Compound	Space group	System	Functional	Remark	Formation energy per atom [eV atom⁻¹]
GeWS2Se2	C2/m	-	HSE06 hybrid DFT	doubtful: it includes the strain energy of another functional's geometry	-0.3
tetragonal MoAu8	I4/mmm, #139	-	vdW-DF-cx	doubtful: it includes the strain energy of another functional's geometry	0.2
Pd5Ge	Cmme	-	r2SCAN meta-GGA	-	-0.3
tetragonal Nb2TaVGe4Sb4	I4mm, #107	-	DFT (PBEsol)	-	-0.3
tetragonal Ge2Si	I4/mmm, #139	started as MoSi2 type	DFT (PBEsol)	-	0.3
Mo3Co2Ni	P-6m2	-	vdW-DF-C09	doubtful: it includes the strain energy of another functional's geometry	0.2
cubic MgMnRh2	Fm-3m, #225	-	r2SCAN-L	not the ground state	-0.4
trigonal HgGeS	P3m1, #156	-	r2SCAN+rVV10	-	-0.2
CoCu3Al2	P4mm	-	optB88-vdW	doubtful: it includes the strain energy of another functional's geometry	-0.2
Ba2Zn7Cd	P-4m2	-	vdW-DF-C09	doubtful: it includes the strain energy of another functional's geometry	-0.1
rhombohedral Na5InF8	R-3m, #166	started as C2/m	WC	doubtful: it includes the strain energy of another functional's geometry	-2.7
monoclinic CoPdNi4	C2/m, #12	-	HSE06 hybrid DFT	doubtful: it includes the strain energy of another functional's geometry	-0.1
orthorhombic CaNiSi3	Cmmm, #65	-	optB86b-vdW	doubtful: it includes the strain energy of another functional's geometry	-0.5
pyrite-type silicon diphosphide	-	-	SevenNet-0 (machine-learned potential)	-	-0.1
rhombohedral CaMg2As2O8	R-3, #148	-	HSE06 hybrid DFT	-	-2.2
Cs4K2SbP	P-6m2	-	PET-MAD-S 1.6 (machine-learned potential)	-	-0.4
orthorhombic GaSc3N4	Imm2, #44	-	RPA@r2SCAN	-	-1.5
rhombohedral Ni3AgCu2Au2	R3m, #160	-	r2SCAN+rVV10	doubtful: it includes the strain energy of another functional's geometry	0.1
Ga7N3As4	R3m	-	r2SCAN meta-GGA	-	-0.2
cubic PdAgZnAl	P-43m, #215	-	HSE06 hybrid DFT	doubtful: it includes the strain energy of another functional's geometry	-0.5
orthorhombic Cs2TiBr4I2	Immm, #71	-	AM05	doubtful: it includes the strain energy of another functional's geometry	-1.4
Sr2TiCrO6	P1	-	PBE+U	-	-3.1
orthorhombic BeHg2SSe2	Imm2, #44	-	DFT (PBEsol)	-	-0.4
orthorhombic Hg4MgSe4Te	Imm2, #44	-	r2SCAN meta-GGA	-	-0.4
tetragonal Rh4AuIn3	P4/mmm, #123	-	BEEF-vdW	-	-0.3
tetragonal LiZn2GaO4	I-42m, #121	-	MACE-MPA-0 (machine-learned potential)	-	-1.9
tetragonal NbSi3C2Ge2	P-4m2, #115	-	r2SCAN meta-GGA	-	0.1
hexagonal Mg3Y3Au2Cu	P-62m, #189	-	PET-OMat-S (machine-learned potential)	-	-0.5
trigonal MgMn5Te6	P3m1, #156	-	r2SCAN meta-GGA	-	-0.6
orthorhombic Pb2Mg6Se4Te3S	Fmm2, #42	-	DFT (PBEsol)	-	-0.8
cubic Ti3PbO	Pm-3m, #221	-	HSE06 hybrid DFT	-	-1.1
hexagonal NaNbSe2	P-6m2, #187	-	DFT (PBEsol)	-	-1.1